Calculated properties

Rb2LiRhBr6 (space group P-3m1) by r2SCAN (remark: doubtful) -> direction-averaged hole mass mh (harmonic mean) 2.580 m_0
Ga₅InSe₂S₄ (space group Cm, monoclinic), 2D sheet, 1L nanosheet by rVV10 (remark: doubtful) -> direction-averaged hole mass mh (harmonic mean) 2.580 m_0
MgV2Cl6 (space group C2/m), sheet, 1 layer by r2SCAN (remark: not the ground state; doubtful) -> direction-averaged hole mass mh (harmonic mean) 4.196 m_0
Cs2Li2CdHgSe4 (space group C222) by LDA -> direction-averaged hole mass mh (harmonic mean) 0.387 m_0
Te4O4Se3S (space group Cm) by r2SCAN+D3(BJ) -> direction-averaged hole mass mh (harmonic mean) 0.688 m_0, formation energy referenced to the P21/m phases of TeOSe and TeOS 1.204 meV atom⁻¹
RbCl₃ (space group P1̄, triclinic) by PBEsol (remark: doubtful) -> direction-averaged hole mass mh (harmonic mean) 2.734 m_0
As2O3 (space group C2), sheet, 1 layer by rVV10 -> direction-averaged hole mass mh (harmonic mean) 1.361 m_0
GaAl₂In₂P₄As (space group Imm2, orthorhombic) by PBEsol -> direction-averaged hole mass mh (harmonic mean) 0.329 m_0, formation energy referenced to the Imm2 phases of In₂Al₃P₄As and In₂Ga₃P₄As -3.336 meV atom⁻¹